Computed values

We ran r²SCAN+rVV10 with HSE06 band edges on monolayer WSi2N4 on Pt(111) (remark: this method failed a lab check: a barrier's change between two contacts, against spectra) and found that its n-type barrier height is 2.014 eV and its p-type barrier height is 0.681 eV. When zirconium carbide (100) on a titanium disulfide (0001) substrate is calculated with r²SCAN+rVV10 with HSE06 band edges (remark: this method failed a lab check: a barrier's change between two metals on one substrate), the n-type barrier height is 0.27 eV and the p-type barrier height is 0.35 eV. When V3B4 (001) on an aluminum antimonide (110) substrate is calculated with r²SCAN+rVV10 with HSE06 band edges (remark: this method failed a lab check: a barrier's change between two metals on one substrate), the n-type barrier height is 1.06 eV and the p-type barrier height is 0.49 eV. When the Ta5B6–N-terminated diamond (001) interface is calculated with r²SCAN with HSE06 band edges (remark: this method failed its lab check), the n-type barrier height is 3.70 eV and the p-type barrier height is 1.60 eV. We ran r²SCAN with HSE06 band edges on AuSb2 on 6H-SiC(000-1) (remark: this method failed its lab check) and found that its n-type barrier height is 1.70 eV and its p-type barrier height is 1.20 eV. We ran r²SCAN with hybrid band edges on an amorphous Lu0.6La0.4O1.5/4H-SiC stack (remark: a learned potential made the glass; this method failed a lab check: barrier for electrons) and found that its conduction band offset (Lu0.6La0.4O1.5 relative to 4H-SiC) is 0.068 eV. When ScNi2 on AlGaN2(000-1) is calculated with r²SCAN with HSE06 band edges (remark: this method failed its lab check), the n-type barrier height is 1.40 eV and the p-type barrier height is 2.78 eV. When dihafnium silicide (001) on a barium selenide (100) substrate is calculated with r²SCAN+rVV10 with HSE06 band edges (remark: this method failed a lab check: a barrier's change between two metals on one substrate), the n-type barrier height is 0.08 eV and the p-type barrier height is 2.59 eV. We ran hybrid DFT (HSE06) on C49-TiSi2(131)/Si(111) interface with Sn substituted for Si (1.3·10¹⁴ at./cm²) (remark: a nearly equal site gives another shift; an idealized interface; the same calculation in r2SCAN failed its lab check) and found that its electron barrier height is 0.68 eV and its Schottky barrier height for holes is 0.47 eV. When cobalt (0001) in contact with hafnium oxide (101) (tetragonal zirconia type) is calculated with r²SCAN+rVV10 with HSE06 band edges, the n-type barrier height is 2.65 eV. When Pt3Pb on 3C-SiC(001) is calculated with r²SCAN with HSE06 band edges (remark: this method failed its lab check), the n-type barrier height is 0.63 eV and the p-type barrier height is 1.59 eV. We ran r²SCAN+rVV10 with HSE06 band edges on Pm-3n Mo3Ga(110) on Pnma SrY2O4(001) (remark: this method failed a lab check: a barrier's change between two metals on one substrate) and found that its n-type barrier height is 0.90 eV and its p-type barrier height is 4.40 eV.